{"formula": "CeZnGe", "sg": "P63/mmc", "xc": "r²SCAN", "ε_2 at 0.5 eV excluding the intraband (Drude) term": 16, "ε_2 at 0.75 eV excluding the intraband (Drude) term": 17, "ε_2 at 1 eV excluding the intraband (Drude) term": 27, "ε_2 at 1.25 eV excluding the intraband (Drude) term": 18, "ε_2 at 1.5 eV excluding the intraband (Drude) term": 21, "ε_2 at 2 eV excluding the intraband (Drude) term": 21}
{"formula": "Lu2CTe", "sg": "P6_3/mmc", "xc": "r²SCAN", "DOS at E_F with SOC [per eV per atom]": 0.12}
{"formula": "AlGaNi4Mn2", "sg": "P4/mmm", "xc": "r²SCAN", "EFG V_zz (Ni) [×10²¹ V/m²]": -2.36, "electric field gradient asymmetry η at the nickel nucleus": 0.05, "magnitude of e²qQ/h at the Ni site [MHz]": 9.26, "highest-frequency Ni NQR line [MHz]": 4.63, "EFG V_zz (Ga) [×10²¹ V/m²]": 0.86, "electric field gradient asymmetry η at the gallium nucleus": 0.00}
{"formula": "MnTi4Sb2", "sg": "I4/mcm", "xc": "r²SCAN", "E_form [eV atom⁻¹]": -0.46}
{"formula": "RhSc3Y", "sg": "Pmmn", "xc": "r²SCAN", "ε_2 at 3 eV excluding the intraband (Drude) term": 12, "ε_2 at 5 eV excluding the intraband (Drude) term": 6.9}
{"formula": "CoZrLa", "sg": "P4/nmm", "xc": "r²SCAN", "resistivity–mean free path product along the worst axis [×10⁻¹⁶ Ω m²]": 12.3}
{"formula": "CuNiHfSi2", "sg": "I-4m2", "xc": "r²SCAN", "stiffness coefficient c11 [GPa]": 264, "stiffness coefficient c12 [GPa]": 118, "stiffness coefficient c13 [GPa]": 136, "stiffness coefficient c33 [GPa]": 290, "stiffness coefficient c44 [GPa]": 104, "stiffness coefficient c66 [GPa]": 103}
{"formula": "AuBiRbCl6", "sg": "C2", "xc": "r2SCAN+rVV10", "separation of the two highest valence bands in the VBM spin channel [eV]": 0.80}